MACE-MPA-0 (machine-learned potential) run on Ti4MnAu3 (P4/mmm) finished: bulk modulus = 127 GPa
DFT-LDA run on InSeS (C2/m) finished: bulk modulus = 54 GPa
PET-OMAD-S+D3(BJ) (machine-learned potential) run on In2Al4As3Bi3 (P3m1), on the lattice of In2Al4As3Sb3 finished: bulk modulus = 64 GPa
r2SCAN meta-GGA run on In2BiSe (Fd-3m) finished: bulk modulus = 51 GPa
BEEF-vdW run on RaNiCl6 (R-3m) finished: bulk modulus = 17 GPa
PET-MAD-S 1.6 (machine-learned potential) run on In4Al3Sb2As5 (R3m) finished: bulk modulus = 56 GPa
MACE-MPA-0 (machine-learned potential) run on Ag3PTe4 (P-43m) finished: bulk modulus = 33 GPa
DFT (PBEsol) run on aluminum monoxide (Imm2), in the unit cell of GaO finished: bulk modulus = 89 GPa